DFT results

## pristine β-Si3N4(10-10), surface Si atom (bonded to 3 N, and to N of the adsorbate; 0.4 Å above the adsorbate-free surface's top heavy atom) beside reacted aniline (split into C6H6N (on Si) and H (on N)), coverage 0.76 per nm²
r²SCAN+rVV10 results
remark: other products may be lower
shortest Si–N bond: 1.69 angstrom
longest Si–N bond: 1.72 angstrom
surface–adsorbate Si–N bond length: 1.78 angstrom